KBePO4 (space group Pna21)
functional: r²SCAN
first-order pressure coefficient of the electronic gap: 109 meV/GPa
calculated dE_g/d ln V: -6.56 eV
calculated volume deformation potential of the minimum direct band gap: -6.56 eV
B: 60.0 GPa

Ni8As (space group I4/mmm, tetragonal)
functional: r²SCAN
Drude plasma frequency: 4.31 eV
Fermi velocity vF (rms): 2.94 ×10⁵ m/s
product of resistivity and mean free path: 8.88 ×10⁻¹⁶ Ω m²
ωp,min: 4.28 eV
ħω_p (max): 4.36 eV
resistivity–mean free path product along the best axis: 8.33 ×10⁻¹⁶ Ω m²

Y3Mg4 (space group P63/m, hexagonal)
functional: r²SCAN
spontaneous magnetization: 0.018 T
spin polarization ratio at the Fermi level: 6 %

Ba2PdAu3Sb4 (space group P-4m2, tetragonal)
functional: r²SCAN+rVV10
E_f: -0.70 eV atom⁻¹

LiAlGe (space group F-43m)
functional: r²SCAN
K/G: 1.06
P-wave velocity VP: 6.50 km/s
transverse speed of sound: 4.20 km/s
Debye sound velocity vD: 4.61 km/s
Debye temperature (ΘD): 526 K
minimum phonon thermal conductivity: 1.2 W/m-K

Ba3WP4 (space group Pbca, orthorhombic)
functional: r²SCAN+rVV10
calculated energy band gap: 1.07 eV

Y3MgAgAu2In2 (space group Amm2, orthorhombic)
functional: r²SCAN
shear modulus μ: 38.6 GPa
elastic modulus: 100 GPa
Poisson ratio: 0.30
density ρ: 8.27 g cm⁻³
B: 82.5 GPa
universal anisotropy index (5G_V/GR + KV/KR − 6): 0.93

Sr2SiSe2S2 (space group P21/m)
functional: r²SCAN+rVV10 shifted to the HSE06 gap
nb(589 nm): 2.29
n (λ = 589 nm, E nearly ⊥ bc): 2.32
n(589 nm) at 4° from c: 2.39

VMn2Ir (space group Fm-3m, cubic)
functional: r²SCAN
V-projected spin moment magnitude from a calculation with spin-orbit coupling: 2.23 μ_B
Mn-projected spin moment magnitude from a calculation with spin-orbit coupling: 3.33 μ_B
Ir-projected spin moment magnitude from a calculation with spin-orbit coupling: 0.28 μ_B
net spin moment μS from a spin-orbit calculation: 4.19 μB per formula unit

PdInGa4 (space group I4/mcm, tetragonal)
functional: r²SCAN
magnitude of the In quadrupole coupling constant: 274 MHz
max. NQR freq. (In): 45.6 MHz
Vzz(Ga): 2.56 ×10²¹ V/m²
gallium electric field gradient (EFG) asymmetry parameter: 0.33
magnitude of the Ga quadrupole coupling constant: 10.6 MHz
max. NQR freq. (Ga): 5.40 MHz

Mg5Pd2Zn (space group Pbam, orthorhombic)
functional: r²SCAN
per-atom electron population of the occupied Pd(4d) states: 9.7
palladium 4d band centre (filled states only, Fermi level at zero): -3.14 eV
per-atom electron population of the occupied Zn(3d) states: 10
zinc 3d band centre (filled states only, Fermi level at zero): -7.69 eV

La2GaAlO6 (space group C2/m, monoclinic)
functional: r²SCAN
Vzz(La): -6.61 ×10²¹ V/m²
lanthanum electric field gradient (EFG) asymmetry parameter: 0.69
magnitude of the La quadrupole coupling constant: 32.9 MHz
max. NQR freq. (La): 6.70 MHz
Vzz(Ga): -0.32 ×10²¹ V/m²
gallium electric field gradient (EFG) asymmetry parameter: 0.80

Hg2AsCl (space group Pmma, orthorhombic)
functional: HSE
calculated energy band gap: 1.01 eV

Ti4GaN2 (space group Cmcm)
functional: r²SCAN
remark: metallic, and in good metals electrons carry most of the heat
electronic thermal conductivity κe at room temperature estimated using the Wiedemann-Franz law: 21 W/m-K
K/G: 1.61
P-wave velocity VP: 8.00 km/s
transverse speed of sound: 4.66 km/s
Debye sound velocity vD: 5.17 km/s
Debye temperature (ΘD): 666 K
minimum phonon thermal conductivity: 1.8 W/m-K

NH4Zn(HPO4)(H2PO4) (space group P21/c, monoclinic)
functional: r²SCAN+rVV10
electron effective mass in a direction tilted 8 degrees from the perpendicular to the ab plane: 0.53 m_e
effective mass mn* for electrons 8° away from the a axis: 0.54 m_e
conduction-band effective mass along b: 0.55 m_e

ScGaO3 (space group Pnma, orthorhombic)
functional: r²SCAN
bulk modulus K: 209 GPa

Cr4OF11 (space group P1, triclinic)
functional: r²SCAN+U
electron effective mass mn* (density of states): 5.8 m_e
effective density of states at the conduction band edge at room temperature: 3.5e+20 cm^-3
energy offset of the next same-spin conduction band: 1.38 eV
ΔE from CBM to opposite-spin CBM: 2.23 eV
mh: 12 m_e
mdh*: 13 m_e

Rb3Bi3ZrS8 (space group R-3m, rhombohedral)
functional: r²SCAN+rVV10
energy offset between the first and second valence bands: 0.00 eV

RbAsBr4 (space group Cmcm, orthorhombic)
functional: r²SCAN+rVV10
in-plane electron effective mass: 0.10 m_e
electron effective mass mn* (density of states): 1.1 m_e
effective density of states at the conduction band edge at room temperature: 2.8e+19 cm^-3
energy difference between the first and second conduction bands: 0.18 eV
mh: 0.31 m_e
effective hole mass in the layer plane: 0.21 m_e

Tl2GaAlS4 (space group I-4, tetragonal)
functional: r²SCAN+rVV10
volume per atom: 24.5 Å³ per atom

Ca2Ni3RuGe4 (space group P-4m2)
functional: r²SCAN
shear modulus μ: 54.8 GPa
elastic modulus: 142 GPa
Poisson ratio: 0.29
density ρ: 6.55 g cm⁻³
B: 115 GPa
universal anisotropy index (5G_V/GR + KV/KR − 6): 0.16

TbPd2Si (space group Pnma)
functional: r²SCAN
ε2 at 0.5 eV excluding the intraband (Drude) term: 50
ε2 at 0.75 eV excluding the intraband (Drude) term: 35
ε2 at 1 eV excluding the intraband (Drude) term: 28
ε2 at 1.25 eV excluding the intraband (Drude) term: 27
ε2 at 1.5 eV excluding the intraband (Drude) term: 26
ε2 at 2 eV excluding the intraband (Drude) term: 22

Sc6NiIn2 (space group P-62m, hexagonal)
functional: r²SCAN
N(EF): 0.67 per eV per atom

In3VO6 (space group R-3, rhombohedral)
functional: r²SCAN+U shifted to the HSE06 gap
static refractive index n(0): 2.04
ε∞: 4.16
refractive index n (λ = 589 nm): 2.12
birefringence in the long-wavelength limit: 0.044
birefringence (λ = 589 nm): 0.073
energy at which direct absorption first reaches 1 per micrometre: 2.55 eV

alpha-diplutonium trioxide
functional: r²SCAN
me*: 4.30 m_e

AlBC (space group P-6m2)
functional: r²SCAN
spectral width of the hyperbolic regime: 0.31 eV
average imaginary part of the interband relative permittivity (800–2500 nm): 7.2

Sr2N2S (space group C2/c, monoclinic)
functional: r²SCAN
K/G: 1.69
P-wave velocity VP: 5.08 km/s
transverse speed of sound: 2.92 km/s
Debye sound velocity vD: 3.25 km/s
Debye temperature (ΘD): 353 K
minimum phonon thermal conductivity: 0.81 W/m-K

Ba3Ag (space group Cmcm, orthorhombic)
functional: r²SCAN
shortest Ba–Ag bond length: 3.42 Å

ZnMn2Te4 (space group Fd-3m, cubic)
functional: r²SCAN+rVV10
shear modulus μ: 15.7 GPa
elastic modulus: 42.9 GPa
Poisson ratio: 0.37
density ρ: 6.05 g cm⁻³
B: 53.8 GPa
universal anisotropy index (5G_V/GR + KV/KR − 6): 1.1

Pd3InSb2 (space group Cmcm, orthorhombic)
functional: r²SCAN
shear modulus μ: 31.7 GPa
elastic modulus: 87.0 GPa
Poisson ratio: 0.37
density ρ: 9.23 g cm⁻³
B: 115 GPa
universal anisotropy index (5G_V/GR + KV/KR − 6): 1.5

Ni4InSb12 (space group Im-3, cubic)
functional: r²SCAN
elastic modulus c11: 147 GPa
elastic modulus c12: 45.5 GPa
elastic modulus c44: 26.6 GPa

ZrCuZnSn (space group Pmmm, orthorhombic)
functional: r²SCAN
N(EF): 0.33 per eV per atom